First-principles data

r2SCAN gives the hafnium zirconium boride HfZrB3 in Cmcm, no. 63 a cell volume per atom of 11.3 Å³ per atom.
r2SCAN predicts that Hf2ZrSe in Cmcm has a mean imaginary part of the interband dielectric function from 800 to 2500 nm of 37.